DFT results

## lone Mo adatom on the Zn-alloyed Cu(100) surface, with Zn in 25% of top-layer sites
r2SCAN+rVV10 results
remark: the added element's arrangement is assumed
nearest Cu neighbor distance at the minimum-energy binding site: 2.58 Å
height h at the preferred adsorption site, above the top atom of the clean surface: 1.88 Å
Bader charge q in the most favorable site: 0.33 e
magnitude of the adatom's Hirshfeld magnetic moment (spin only) at the lowest-energy site: 4.08 Bohr magnetons